Computed values

When hexagonal AlB3Sb4 (P-6m2) is calculated with DFT-LDA, the formation energy is 1.0 eV per atom.
We ran PBE+D3(BJ) on trigonal TaReS3Se (P3m1) and found that its formation energy is -0.8 eV per atom.
We ran GGA-PBE on monoclinic CdZn5O6 (Cm) and found that its formation energy is -1.5 eV per atom.
We ran revTPSS on tetragonal IrRhAl2 (P4/mmm) and found that its formation energy is -1.0 eV per atom.